DFT results

GGA-PBEsol predicts that the (110) surface of MnFe2Ge (Fm-3m) (6.0 Å film) (remark: doubtful) has a workfunction of 4.74 eV.

DFT-LDA gives the (10-10) face of Sc6ZnBi2 (#189) (t_film = 20.2 Å) a workfunction of 3.56 eV.

GGA-PBEsol gives a nanosheet of VSe2 a workfunction of 5.47 eV.

r²SCAN predicts that the (010) surface of HfAs (Cmcm) (9.7 Å film) has a workfunction of 4.45 eV.

HSE gives the (110) surface of Sc3Ru2Ni (P4/mmm) (6.7 Å film) a workfunction of 4.07 eV.

r²SCAN gives the point defect Ge_Sb (site 2 of 4) in a sheet of ordered Sb2Se1.5Te1.5 (1 out of 8) (remark: doubtful) a workfunction of 5.34 eV.

BLYP gives the (11-20) surface of ScNbC2 (P63/mmc) (4.8 Å film) a workfunction of 2.79 eV.

r2SCAN+SOC gives the (010) face of alpha-Nb2C (#62) (t_film = 9.2 Å) a workfunction of 3.30 eV.